{"formula": "CrLa2LiO6", "sg": "#2", "xc": "hybrid DFT (HSE06)", "theoretical VBM–CBM gap [eV]": 2.3}
{"formula": "Y3SnTe2", "sg": "C2/c", "xc": "hybrid DFT (HSE06)", "theoretical VBM–CBM gap [eV]": 0.0}
{"formula": "Cs2NaAgF6", "sg": "Fm-3m", "xc": "hybrid DFT (HSE06)", "theoretical VBM–CBM gap [eV]": 2.8}
{"formula": "VO2", "sg": "#87", "xc": "hybrid DFT (HSE06)", "theoretical VBM–CBM gap [eV]": 2.3, "lab value": "VO2 (monoclinic M): band gap = 0.7 eV (approximate, insulating low-temperature phase)"}
{"formula": "TiCdRbCl6", "sg": "#9", "xc": "hybrid DFT (HSE06)", "theoretical VBM–CBM gap [eV]": 2.7}
{"formula": "FeLiI4", "sg": "#112", "xc": "hybrid DFT (HSE06)", "theoretical VBM–CBM gap [eV]": 2.2}
{"formula": "NpFe2K2O6", "sg": "#8", "xc": "hybrid DFT (HSE06)", "theoretical VBM–CBM gap [eV]": 2.0}
{"formula": "LaGdP2O8", "sg": "#119", "xc": "hybrid DFT (HSE06)", "theoretical VBM–CBM gap [eV]": 7.3}
{"formula": "Ba2PAt", "sg": "R-3m", "xc": "hybrid DFT (HSE06)", "theoretical VBM–CBM gap [eV]": 2.0}
{"formula": "Al2Cu4Ca", "sg": "#139", "xc": "DFT (r2SCAN)", "theoretical VBM–CBM gap [eV]": 0.0}
{"formula": "IrScF6", "sg": "#148", "xc": "hybrid DFT (HSE06)", "theoretical VBM–CBM gap [eV]": 4.2}
{"formula": "BiSO4F", "sg": "#12", "xc": "hybrid DFT (HSE06)", "theoretical VBM–CBM gap [eV]": 5.7}
{"formula": "Ag2EuBaS2F2", "sg": "#99", "xc": "hybrid DFT (HSE06)", "theoretical VBM–CBM gap [eV]": 1.2}
{"formula": "PbSrS2", "sg": "#123", "xc": "hybrid DFT (HSE06)", "theoretical VBM–CBM gap [eV]": 1.3}
{"formula": "Co2Ni3Pt3", "sg": "Immm", "xc": "DFT (r2SCAN)", "theoretical VBM–CBM gap [eV]": 0.0}
{"formula": "C15H19NO4S", "sg": "#4", "xc": "r²SCAN+rVV10", "theoretical VBM–CBM gap [eV]": 4.1}
{"formula": "FeZnRb4Cs2O5", "sg": "#8", "xc": "hybrid DFT (HSE06)", "theoretical VBM–CBM gap [eV]": 2.4}
{"formula": "TaCs2Br2Cl4", "sg": "#139", "xc": "r²SCAN+rVV10", "theoretical VBM–CBM gap [eV]": 0.2}
{"formula": "HgCo2S4", "sg": "Fd-3m", "xc": "hybrid DFT (HSE06)", "theoretical VBM–CBM gap [eV]": 1.4}
{"formula": "PaTl5S6", "sg": "#12", "xc": "hybrid DFT (HSE06)", "theoretical VBM–CBM gap [eV]": 0.0}
{"formula": "Zr2OS3", "sg": "C2/m", "xc": "hybrid DFT (HSE06)", "theoretical VBM–CBM gap [eV]": 1.9}
{"formula": "GeSi2O6", "sg": "#15", "xc": "hybrid DFT (HSE06)", "theoretical VBM–CBM gap [eV]": 6.6}
{"formula": "BaSrAs2", "sg": "Cm", "xc": "hybrid DFT (HSE06)", "theoretical VBM–CBM gap [eV]": 0.3}
{"formula": "ordered ZnSe0.25S0.75", "sg": "#215", "xc": "hybrid DFT (HSE06)", "theoretical VBM–CBM gap [eV]": 3.0}